formula; space group; case; functional; result
ordered AlSb₀.₂₅As₀.₇₅; P4̄3m, #215; -; PET-MAD-S 1.6 (machine-learned potential); V/N 24.5 Å³/atom
K; -; (110) film, thickness ≈ 11 Å, Mg substituted for the outermost K; PBEsol+D3; density of states N(E) averaged over approximately EF ± 0.2 eV 0.907 states/eV per atom